Computed values

## Cu2SeBr2 [Pmmm], at 2 GPa
rev-vdW-DF2 results
cell volume per atom: 24 Å^3/atom

## Li2SnMoO6 [R3]
GGA-PBE results
cell volume per atom: 11 Å^3/atom

## Ti2TaMo3 [Cmmm], -1% biaxial strain in the (001) plane
PET-OMAD-S (machine-learned potential) results
cell volume per atom: 16 Å^3/atom

## ordered ZrW0.5Mo1.5N3 [P3m1]
GGA-PBEsol results
cell volume per atom: 10 Å^3/atom

## V2O2Se [I41md]
GGA-PBEsol results
cell volume per atom: 14 Å^3/atom

## ordered Mg0.5Cd0.5S [P3m1]
MACE-MPA-0+D3(BJ) (machine-learned potential) results
cell volume per atom: 24 Å^3/atom

## BaPd2P2 [P4/mmm]
r²SCAN results
cell volume per atom: 21 Å^3/atom

## TaNb2WRu2 [P4mm], -0.75% biaxial strain in the (110) plane
r²SCAN results
cell volume per atom: 16 Å^3/atom